Calculated properties

1. clean (111) surface of platinum, reaction RuCp2 → Ru(C5H5)* + C5H5* (RuCp2 = bis(cyclopentadienyl)ruthenium), 1.07 nm² periodic slab model: rev-vdW-DF2//r2SCAN+rVV10 (remark: r2SCAN+rVV10 missed its lab check on barriers; a higher saddle may lie on the way; crowded by its periodic images; its electronic state is in doubt; the adsorbed molecule has a nearly broken bond) activation barrier (from the adsorbed state) 0.24 eV
2. α-cristobalite SiO2(101) with 4.9 single Si-OH groups per nm², reaction O-SiMe2(NMe2)* + NH2 → O-SiMe(NMe2)(CH2)* + NH3 (hydrogen abstraction by a radical; following O-H* + SiMe2(NMe2)2 → O-SiMe2(NMe2)* + HNMe2; the grafted Si is bonded to one O of the surface), 1.63 nm² simulation cell: ωB97M-V//r2SCAN+rVV10 (remark: not checked against measurements; depends on whether the radical takes a hydrogen bond) activation barrier (from the adsorbed state) 0.60 eV, transition-state energy (relative to the separated reactants) 0.39 eV, reverse barrier (from the adsorbed products) 0.79 eV
3. amorphous Ta3N5, reaction Ta-N + H2O → Ta-OH + H-N of one molecule with one Ta-N bond, at one 1.93 Å bond picked for a low transition state and for a low product, with the attacked Ta bonded to 6 N, and the leaving N to 2 Ta at an angle of 145° to the bond: rev-vdW-DF2 on r2SCAN+rVV10 geometries (remark: barely checked against measurements; a learned potential made the glass; other bonds change too; probably about 0.2 eV too low, to judge by coupled cluster on molecules; the search is unsure in glasses with a metal; next to no barrier is left with zero-point energy; the attacked bond doesn't fully break) activation barrier (from the molecule's lowest state beside the bond) 0.05 eV
4. otherwise H-saturated Ge(110), reaction Sb(CH3)3(g) → Sb(CH3)2* + CH3* (dissociative adsorption) at two bonded surface atoms (bare Ge and bare Ge), 1.36 nm² simulation cell: HSE06-D3(BJ)//r2SCAN+rVV10 with a ωB97M-V cluster correction (remark: r2SCAN+rVV10 missed its lab check on barriers; a higher saddle may lie on the way) activation barrier (from the adsorbed state) 1.66 eV, transition-state energy (relative to the separated reactants) 0.35 eV, reverse barrier 2.72 eV
5. clean Si(001)-2×1, reaction AsH3(g) → AsH2* + H* (dissociative adsorption; AsH2 goes to the Si atom and H to the Sb atom) at the two atoms of one dimer (bare Si and bare Sb), 2.36 nm² cell: HSE06-D3(BJ)//r2SCAN+rVV10 (remark: r2SCAN+rVV10 missed its lab check on barriers; a barrierless path may exist; a lower path may exist; its electronic state is in doubt; the adsorbed state is at another site) activation barrier (from the adsorbed state) 1.36 eV
6. otherwise H-saturated Si(110), reaction GeH3* → GeH* + H2(g) (elimination from an adsorbed fragment; the group's H leaves with one of its own H atoms) at two bonded surface atoms (Ge-GeH3 and Ge-H), 1.25 nm² simulation cell: HSE06-D3(BJ)//r2SCAN+rVV10 (remark: not checked against measurements; a higher saddle may lie on the way; the saddle covers only part of the step; the surface rearranged as it relaxed) activation barrier 1.79 eV, reverse barrier (from the adsorbed products) 0.39 eV
7. otherwise H-saturated Si(110), reaction GeH3C4H9(g) → GeH2C4H9* + H* (dissociative adsorption) at two bonded surface atoms (bare Si and bare Si), 1.25 nm² simulation cell: RPBE//r2SCAN+rVV10 (remark: r2SCAN+rVV10 missed its lab check on barriers) activation barrier (from the adsorbed state) 0.41 eV, transition-state energy (relative to the separated reactants) 0.61 eV, overall barrier (largest rise from any state to a later one) 0.61 eV
8. clean (110)-oriented InP surface, reaction Ga(C2H5)3(g) → Ga(C2H5)2* + C2H5* (dissociative adsorption; Ga(C2H5)2 goes to the P atom and C2H5 to the In atom) at two top atoms that surface each other across a trough (bare In and bare P), 1.47 nm² simulation cell: r2SCAN+rVV10 (remark: this method missed its lab check on barriers) activation barrier (from the adsorbed state) 0.16 eV, transition-state energy (relative to the separated reactants) -1.40 eV, reverse barrier 0.05 eV
9. Cu2O(100) slab with 5.6 bridge-bonded OH per nm² (native Cu oxide model), reaction H2 → H* + H*, 1.43 nm² periodic slab model: optB88-vdW//r2SCAN+rVV10 (remark: r2SCAN+rVV10 missed its lab check on barriers; a higher saddle may lie on the way; a lower path may exist) activation barrier (from the adsorbed state) 1.49 eV, transition-state energy (relative to the separated reactants) 1.40 eV
10. OH- and NH-terminated β-Si3N4(0001) (6.0 OH/nm², 6.0 NH/nm²), reaction O-H* + Hf(NMe2)4 → O-Hf(NMe2)3* + HNMe2 (Hf(NMe2)4 = tetrakis(dimethylamido)hafnium), 1.50 nm² periodic slab model: rev-vdW-DF2//r2SCAN+rVV10 (remark: r2SCAN+rVV10 missed its lab check on barriers; a lower path may exist; the slab has a lower form) activation barrier (from the adsorbed state) -0.01 eV, transition-state energy (relative to the separated reactants) -0.87 eV
11. bare W(110), reaction HCOOH → O2CH* + H* (by O-H scission), 1.13 nm² cell: rev-vdW-DF2//r2SCAN+rVV10 (remark: r2SCAN+rVV10 missed its lab check on barriers) activation barrier (from the adsorbed state) 0.70 eV, transition-state energy (relative to the separated reactants) -1.09 eV
12. hydroxylated monoclinic HfO2(001), with 7.6 bridging OH per nm², reaction O-H* + WF6 → O-WF5* + HF (first ligand exchange), computational cell spanning 1.06 nm^2: r2SCAN+rVV10 (remark: this method missed its lab check on barriers; a barrierless path may exist; other bonds change too; the saddle may be that of another motion) activation barrier (from an intermediate) 0.99 eV, transition-state energy (relative to the separated reactants) -0.69 eV, reverse barrier (from an intermediate) 1.01 eV
13. bilayer-stepped 4H-SiC(000-1), otherwise H-saturated, reaction Br* + H* → HBr(g) (recombinative desorption) at an atom of a step's edge and a top atom bonded to it (Si-Br and C-H), 2.62 nm² simulation cell: rev-vdW-DF2//r2SCAN+rVV10 (remark: r2SCAN+rVV10 missed its lab check on barriers; the saddle may be that of another motion) activation barrier 3.45 eV, reverse barrier (from the adsorbed products) 0.09 eV, overall barrier (largest rise from any state to a later one, desorption included) 3.71 eV
14. adsorbate-free TiN(100), reaction RuO4 → RuO3* + O* (dissociative adsorption), 1.16 nm² simulation cell: rev-vdW-DF2//r2SCAN+rVV10 (remark: r2SCAN+rVV10 missed its lab check on barriers; a higher saddle may lie on the way; other bonds change too; the saddle covers only a later part of the step) activation barrier (from the start of the path) 1.69 eV, transition-state energy (relative to the separated reactants) -5.60 eV, reverse barrier 0.77 eV
15. amorphous Al2O3 surface with an OH density of 7.2 nm⁻², reaction O-H* + Si2H6 → O-SiH3* + SiH4, 1.11 nm² periodic slab model: HSE06-D3(BJ)//r2SCAN+rVV10 (remark: r2SCAN+rVV10 missed its lab check on barriers; includes a surface proton's move; one patch of a glass that a learned potential made; other bonds change too; the slab has a lower form) activation barrier (from the adsorbed state) 0.91 eV
16. Ir(111), with a quarter layer of O in fcc hollows (2×2), reaction Pt(MeCp)Me3 → C9H15Pt* + H* (dissociative adsorption), 1.02 nm² simulation cell: r2SCAN+rVV10 (remark: this method missed its lab check on barriers) activation barrier (from the adsorbed state) 1.01 eV, transition-state energy (relative to the separated reactants) -0.44 eV, reverse barrier 0.42 eV, overall barrier (largest rise from any state to a later one) 1.01 eV
17. clean (110) surface of molybdenum, reaction SiH3(NiPr2) → SiH3* + NiPr2* (SiH3(NiPr2) = (diisopropylamino)silane), 1.12 nm² periodic slab model: r2SCAN+rVV10 (remark: this method missed its lab check on barriers) activation barrier (from the adsorbed state) 0.55 eV, transition-state energy (relative to the separated reactants) -2.73 eV
18. bare anatase TiO2(101), etch step *TiCl + HCl(g) → *TiCl-Cl + H (on 1 O) (HCl splitting its H-Cl bond; once the site has reacted with 1 HCl), in-plane supercell area: 1.16 nm2: r2SCAN+rVV10 (remark: not checked against measurements; a higher saddle may lie on the way; the saddle covers only a later part of the step) activation barrier (from the adsorbed state) 0.14 eV, transition-state energy (relative to the separated reactants) -0.61 eV
19. clean (0001) surface of ruthenium, reaction BuPO3H2 → O2P(OH)Bu* + H* (by O-H scission; BuPO3H2 = butylphosphonic acid), 1.01 nm² periodic slab model: r2SCAN+rVV10 (remark: this method missed its lab check on barriers) activation barrier (from the adsorbed state) 0.26 eV, transition-state energy (relative to the separated reactants) -1.52 eV
20. clean (11-20)-oriented GaN surface, reaction Mg (adatom) + Ga (top layer) → Mg (top layer) + Ga (adatom) (an adatom's exchange into the top layer), 1.14 nm² simulation cell: r2SCAN+rVV10 (remark: not checked against measurements) activation barrier 0.64 eV, reverse barrier 1.42 eV
21. AlN(0001) with a mixed 3:1 NH2:NH3 termination, one group on every top Al atom, reaction NH2* + BuPO3H2 → O2P(OH)Bu* + NH3 (BuPO3H2 = butylphosphonic acid), 1.00 nm² periodic slab model: HSE06-D3(BJ)//r2SCAN+rVV10 (remark: r2SCAN+rVV10 missed its lab check on barriers; a higher saddle may lie on the way; the polar slab has an unscreened field) activation barrier (from the adsorbed state) 2.85 eV, transition-state energy (relative to the separated reactants) 1.79 eV
22. amorphous Ta2O5 with 4.7 OH per nm², reaction O-H* + RuCpEt(CO)2 → O-Ru(C5H5)(CO)2* + C2H6 (RuCpEt(CO)2 = dicarbonyl(cyclopentadienyl)(ethyl)ruthenium), 1.27 nm² cell: HSE06-D3(BJ)//r2SCAN+rVV10 (remark: r2SCAN+rVV10 missed its lab check on barriers; one patch of a glass that a learned potential made; the slab has a lower form) activation barrier (from the adsorbed state) 1.17 eV, transition-state energy (relative to the separated reactants) -0.17 eV
23. hydroxylated rutile SnO2(110) with 4.7 terminal OH and 4.7 bridging OH per nm², reaction OH* + MeSO3H → O3SMe* + H2O (surface group's replacement), 1.29 nm² simulation cell: HSE06-D3(BJ)//r2SCAN+rVV10 (remark: not checked against measurements; sensitive to the slab's thickness) activation barrier (from an intermediate) 0.66 eV, transition-state energy (relative to the separated reactants) -0.47 eV, reverse barrier (from the adsorbed products) 0.96 eV, overall barrier (largest rise from any state to a later one, desorption included) 0.66 eV
24. GaN(10-10), with one F on each top Ga and one H on each top N, etch step *GaF + *N + HF(g) + H2O(g) → *GaF-F + *N-H + H2O(g) (HF splitting its H-F bond over GaF and N, with H2O as the proton's relay), in-plane supercell area: 0.99 nm2: ωB97M-V//r2SCAN+rVV10 (remark: not checked against measurements) activation barrier (from the adsorbed state) 2.41 eV, transition-state energy (relative to the separated reactants) 1.20 eV, reverse barrier (from the adsorbed products) 0.26 eV
25. amorphous MoO3 with 4.1 OH/nm² (model of the native oxide on Mo), reaction C6H6N* + H2O → aniline + OH* at a full inhibitor layer of aniline (bound by aniline + OH* → C6H6N* + H2O; 2.7 per nm²), 1.46 nm² periodic slab model: HSE06-D3(BJ)//r2SCAN+rVV10 (remark: r2SCAN+rVV10 missed its lab check on layers' densities and losses; from a constrained structure, not a true saddle; one patch of a glass that a learned potential made) activation barrier (from the adsorbed state) 0.58 eV, transition-state energy (relative to the separated reactants) 0.54 eV
26. bare Cu(111), reaction HBpin → B(pin)* + H* (HBpin = pinacolborane), 0.88 nm² cell: optB88-vdW//r2SCAN+rVV10 (remark: r2SCAN+rVV10 missed its lab check on barriers) activation barrier (from the adsorbed state) 0.64 eV, transition-state energy (relative to the separated reactants) 0.03 eV
27. bare (-111) surface of monoclinic ZrO2, etch step CH3F(g) → CH3 (on 1 O) + F (on 1 Zr) (CH3F breaking its C-F bond), in-plane supercell area: 1.33 nm2: ωB97M-V//r2SCAN+rVV10 (remark: not checked against measurements) activation barrier (from the adsorbed state) 1.64 eV, transition-state energy (relative to the separated reactants) 0.88 eV, reverse barrier 2.89 eV
28. model native oxide of W: a-WO3, 4.1 OH nm⁻², reaction butanal → C4H7O* + H* (as an enolate), 1.46 nm² periodic slab model: r2SCAN+rVV10 (remark: this method missed its lab check on barriers; a lower path may exist; one patch of a glass that a learned potential made) activation barrier (from the adsorbed state) 1.30 eV, transition-state energy (relative to the separated reactants) 0.22 eV
29. LiF(100) surface, ligand transfer F* + AlCl(CH3)2 → CH3* + AlFCl(CH3), which hands CH3 to a top Li atom (originally bonded to 5 F), in-plane supercell area: 1.18 nm2: rev-vdW-DF2//r2SCAN+rVV10 (remark: r2SCAN+rVV10 missed its lab check on barriers; a higher saddle may lie on the way; a lower path may exist) activation barrier (from the adsorbed state) 2.14 eV, transition-state energy (relative to the separated reactants) 0.95 eV, reverse barrier (from the adsorbed products) 0.65 eV, overall barrier (largest rise from any state to a later one, desorption included) 2.83 eV
30. clean Ge(001)-2x1, reaction Bi (adatom) + Ge (top layer) → Bi (top layer) + Ge (adatom) (an adatom's exchange into the top layer), 2.56 nm² simulation cell: HSE06-D3(BJ)//r2SCAN+rVV10 (remark: not checked against measurements) activation barrier 0.73 eV, reverse barrier 0.76 eV
31. H-terminated Si(001)-(2×1) apart from the reaction site, with one As atom in the nearest equivalent top-layer site not bonded to the reaction site, reaction SiHCl3(g) → SiHCl2* + Cl* (dissociative adsorption) at the two atoms of one dimer (bare Si and bare Si), As with no H attached, in-plane cell area 2.36 nm2: RPBE//r2SCAN+rVV10 (remark: r2SCAN+rVV10 missed its lab check on barriers) activation barrier (from the adsorbed state) 0.30 eV, transition-state energy (relative to the separated reactants) 0.42 eV, reverse barrier 2.01 eV, overall barrier (largest rise from any state to a later one) 0.42 eV